DFT results

At the r²SCAN level, BaPdO3 (Pm-3m, No. 221) shows a density of 7.261 g/cm³, a mean distance to the nearest neighbour of 2.196 Å, a lattice constant a of 4.056 Å and a shortest distance from Pd to another atom of 2.028 Å. According to PET-MAD-S 1.6 (machine-learned potential), Ti3WAl2 (P-3m1, No. 164) has a shear modulus (Hill average) of 62.81 GPa, a Young's modulus (Hill average) of 163.7 GPa, an elastic constant C11 of 241.6 GPa, an elastic constant C12 of 88.20 GPa, an elastic constant C13 of 89.65 GPa and an elastic constant C33 of 230.7 GPa.